Simulation summary

DFT-PBE run on Fe3Pt2Pd3 [P-4m2] finished: net magnetization = 1.34 μB per atom